DFT results

DFT-r2SCAN predicts that the (11-20) surface of MnPtGe (P-6m2) (8.5 Å film) has a WF of 4.63 eV.
DFT (LDA) predicts that As_N in w-boron nitride (P63mc, hexagonal) (1 in 36) has a calculated widest DOS gap near the Fermi level EF of 3.893 eV and a calculated ε(lowest unoccupied) − ε(highest occupied) of 3.893 eV. Experiment gives undoped BN (hexagonal, P63/mmc) a band gap of 5.9 eV (direct).
DFT-r2SCAN gives orthorhombic As1 Fe5 (Cmmm, orthorhombic) (remark: doubtful: it relaxed to a cell whose proportions differ from the given one's by over 8%) an average volume per atom of 12.3 Å^3/atom.
DFT-r2SCAN gives the (110) surface of chalcopyrite BeGeN2 (4.4 Å film) an electron affinity (EA) of 4.38 eV.
TASK gives neutral V_O (site 1 of 3) in huntite-type DyAl3B4O12 (40-atom cell) a total magnetic moment per cell of 10 Bohr magnetons and a maximum local spin moment of 4.744 Bohr magnetons.
ωB97X gives monoclinic Ge4 Mg1 O10 Zn1 (C2, monoclinic) (remark: doubtful: it includes the strain energy of another functional's geometry) a formation energy referenced to the C2/c phases of MgGe2O5 and ZnGe2O5 of 0.270 meV atom⁻¹.
DFT-PBEsol predicts that the (100) surface of tetragonal Ca1 P1 Pt3 (I4mm, tetragonal) (4.0 Å film) has a calculated band gap of 0.00 eV. In the lab, bulk Ca1 P1 Pt3 (antiperovskite-based tetragonal, P4/nmm) shows a band gap of 0 eV (a metal, no gap).
TPSS gives the (10-10) surface of trigonal potassium bismuth disulfide (P-3m1, trigonal) (14.0 Å film) an electron affinity (EA) of 3.40 eV.
vdW-DF-cx predicts that the (001) surface of beta-TiCu4 (6.4 Å film) has a density of states N(E) averaged over approximately EF ± 0.2 eV of 0.542 states/eV per atom.
DFT-PBEsol gives ZrFe (Pm-3m) a density of states N(E) averaged over approximately EF ± 0.4 eV of 0.682 states/eV per atom.
MACE-MPA-0 (machine-learned potential) predicts that the (010) surface of monoclinic barium metatantalate (C2/m, monoclinic) (7.8 Å film) has a surface energy γ of 0.63 J m-2.
DFT-PBEsol gives orthorhombic Al3 Co2 Fe7 (Immm, orthorhombic) a formation energy of -0.17 eV/atom.